[LAK on r²SCAN geometries] In2O3 (Ia-3) with Ce on 3.12% of the In sites (9.5×10²⁰ cm⁻³), periodic array of neutral dopants, site beside 6 O, at the undoped r2SCAN lattice, site symmetry 2, no spin-orbit coupling (remark: not checked against measurements; another form is close in energy, and other methods may prefer it; dopant states pin the Fermi level, so the carrier count is an estimate): mean energy of the second-lowest majority-spin Ce f level in the conduction band (above the valence band edge) = 4.15 eV, bottom of the second-lowest majority-spin Ce f level in the conduction band (above the valence band edge) = 3.72 eV, top of the second-lowest majority-spin Ce f level in the conduction band (above the valence band edge) = 4.55 eV, filling of the second-lowest majority-spin Ce f level in the conduction band = 0.0 %, share on Ce of the second-lowest majority-spin Ce f level in the conduction band = 86 %